First-principles data

Calculations on the reaction Ru(acac)2(CO)2* + O* → Ru(acac)(CO)2* + CH3C(O)2CHC(CH3)O* on Ru(0001) precovered with 7.5 O per nm² (1.59 nm² cell, acac: acetylacetonate) with harmonic transition-state theory on RPBE//rev-vdW-DF2 (remark: the barrier may be too low, as DFT didn't follow the whole path; DFT didn't follow the whole path; may be too fast, as any rise to the separated fragments isn't counted) yield a log10(k_f/s⁻¹) at 200 °C, per site at unit coverages of -12.3, a log10(k_f/s⁻¹) at 300 °C, per site at unit coverages of -7.8 and a log10(k_f/s⁻¹) at 400 °C, per site at unit coverages of -4.7.

Calculations on CHC(C)CHCHC(a) → CHCCHCHC(a) + C(a), Ni2Al3(10-11), Al termination with harmonic transition-state theory on r²SCAN+rVV10//rev-vdW-DF2 (remark: the same calculation in rev-vdW-DF2 missed its lab check on barriers) yield a log10 of the forward rate constant in s⁻¹ at 200 °C of 2.1, a log10 of the forward rate constant in s⁻¹ at 300 °C of 4.0, a log10 of the forward rate constant in s⁻¹ at 400 °C of 5.3 and a log10 of the reverse reaction rate per site in s⁻¹ at unit coverages and 300 °C of -4.4.

Calculations on CH3CH* → CH2CH* + H* on Si/Ti-terminated Ti5Si3(0001) with harmonic transition-state theory on RPBE//rev-vdW-DF2 (remark: the program warned about an electronic state) yield a log10 of the forward rate constant in s⁻¹ at 200 °C of 5.4, a log10 of the forward rate constant in s⁻¹ at 300 °C of 6.7, a log10 of the forward rate constant in s⁻¹ at 400 °C of 7.7 and a log10 of the reverse reaction rate per site in s⁻¹ at unit coverages and 300 °C of -1.1.

Calculations on the reaction Ir(MeCp)* + H* → Ir* + MeCpH* on Ir(100) (MeCpH: 1-methylcyclopentadiene) with harmonic transition-state theory on rev-vdW-DF2 (remark: this method missed its lab check on barriers; only an estimate, as no saddle converged) yield a log10(k_f/s⁻¹) at 200 °C, per site at unit coverages of -8.9, a log10(k_f/s⁻¹) at 300 °C, per site at unit coverages of -5.2, a log10(k_f/s⁻¹) at 400 °C, per site at unit coverages of -2.7 and a log10 of the reverse reaction rate per site in s⁻¹ at unit coverages and 300 °C of 2.6.

With harmonic transition-state theory on rev-vdW-DF2, we obtain for the reaction Mo(CH2CHCH2)Cp(CO)2* → Mo(CH2CHCH2)(CO)2* + (Cp)* on Mo(111) (remark: this method missed its lab check on barriers; the barrier may be far too high, as the path may not begin at the reactant's lowest pose; only an estimate, as no saddle converged) a log10 of the forward rate constant in s⁻¹ at 200 °C of 0.5, a log10 of the forward rate constant in s⁻¹ at 300 °C of 2.9, a log10 of the forward rate constant in s⁻¹ at 400 °C of 4.6, a log10 of the reverse reaction rate per site in s⁻¹ at unit coverages and 300 °C of -6.4 and a log₁₀ of the surface reaction probability per collision from the gas phase at 300 °C of 0.0.

With harmonic transition-state theory on RPBE//rev-vdW-DF2, we obtain for the reaction Si2H6* → 2 SiH3* on Si-terminated tetragonal MoSi2(112) precovered with 2.4 (CH3)3CN per nm² (simulation cell of 1.65 nm² in the surface plane) (remark: the reactant is unbound in this method, so this means little) a log10 of the forward rate constant in s⁻¹ at 200 °C of -12.6, a log10 of the forward rate constant in s⁻¹ at 300 °C of -8.6 and a log10 of the forward rate constant in s⁻¹ at 400 °C of -5.7.

With harmonic transition-state theory on RPBE//rev-vdW-DF2, we obtain for conversion of the ring species cyclo[CH(O)CHCHCH2CHCH]* to cyclo[CH(O)CHCHCHCHCH]* with release of H* onto Rh(100) a log10 of the forward rate constant in s⁻¹ at 200 °C of 8.0, a log10 of the forward rate constant in s⁻¹ at 300 °C of 8.9, a log10 of the forward rate constant in s⁻¹ at 400 °C of 9.6 and a log10 of the reverse reaction rate per site in s⁻¹ at unit coverages and 300 °C of 4.9.

Calculations on Cl transfer from adsorbed Ti(CH3)Cl3 to the surface, leaving adsorbed Ti(CH3)Cl2, on Si-terminated C54-TiSi2(111) already bearing 8.8 CH3 per square nanometer (simulation cell of 1.36 nm² in the surface plane) with harmonic transition-state theory on rev-vdW-DF2 (remark: this method missed its lab check on clean surfaces' barriers; the surface itself rearranges; an adsorbed state may be short-lived; it may split as it lands; the barrier may be too high, as the path starts above the reactants' lowest state; the layer rearranges into a higher form than its reference, and a lower one may exist; may include a further rebuilding of the surface; may be too fast, as any rise to the separated fragments isn't counted) yield a log10 of the forward rate constant in s⁻¹ at 200 °C of -10.4, a log10 of the forward rate constant in s⁻¹ at 300 °C of -6.6 and a log10 of the forward rate constant in s⁻¹ at 400 °C of -4.0.